crystal & symmetry & functional & result \\
\hline
Y$_6$C$_3$Se$_2$ & No. 12 & r2SCAN meta-GGA & relative change in magnetic moment per unit volumetric strain, (dM/M)/(dV/V) 1.11; inverse volume compressibility 85.8 GPa \\
Th$_2$Ag & No. 140 & r2SCAN meta-GGA & free-carrier plasma energy without interband screening 4.11 eV; smallest principal value of unscreened ħω_p 3.63 eV; first (lowest) plasmon energy 12.56 eV; plasmonic quality factor −ε$_1$/ε$_2$ at 633 nm 0.75; solar-weighted absorptance of an optically thick sample 25 %; VLT (10 nm film) 16 % \\